Calculated properties

ferroelectric LiTaO3 in R3c, Pd on Ta's site by r2SCAN -> distance from the Pd atom to its nearest neighbour, O (charge -4) 2.16 Å, displacement of the Pd atom from the lattice site (charge -4) 0.10 Å, distance from the Pd atom to its nearest neighbour, O (charge -5) 2.19 Å, displacement of the Pd atom from the lattice site (charge -5) 0.07 Å
ordered Mg0.5Zn0.5O in #26, Pd_Mg center, an ordered alloy by r2SCAN -> distance from the Pd atom to its nearest neighbour, O (charge -1) 2.08 Å, displacement of the Pd atom from the lattice site (charge -1) 0.63 Å
wurtzite BeO, Pd_Be center by r2SCAN (remark: this charge state isn't settled) -> distance from the Pd atom to its nearest neighbour, O (charge -1) 2.05 Å, displacement of the Pd atom from the lattice site (charge -1) 0.06 Å, distance from the Pd atom to its nearest neighbour, O (charge -2) 2.07 Å, displacement of the Pd atom from the lattice site (charge -2) 0.16 Å, distance from the Pd atom to its nearest neighbour, O (charge -4) 2.17 Å, displacement of the Pd atom from the lattice site (charge -4) 0.06 Å
normal spinel MgAl2O4, Pd_Al center by r2SCAN -> distance from the Pd atom to its nearest neighbour, O (charge +1) 2.00 Å, displacement of the Pd atom from the lattice site (charge +1) 0.01 Å, distance from the Pd atom to its nearest neighbour, O (charge 0) 2.03 Å, displacement of the Pd atom from the lattice site (charge 0) 0.00 Å, distance from the Pd atom to its nearest neighbour, O (charge -2) 2.21 Å, displacement of the Pd atom from the lattice site (charge -2) 0.00 Å